crystal, case, theory, remark, energy of the overall reaction per atom removed [eV]
(-111)-oriented HfF4 surface, "reaction Hf* + 4 F* + 2 Ga(NMe2)3(g) → Hf vacancy + HfF2(NMe2)2(g) + 2 GaF(NMe2)2(g) at a top Hf atom (originally bonded to 6 F), cell area 1.78 nm²", HSE06-D3(BJ)//r2SCAN+rVV10, r2SCAN+rVV10 missed its lab check on which materials etch, 3.57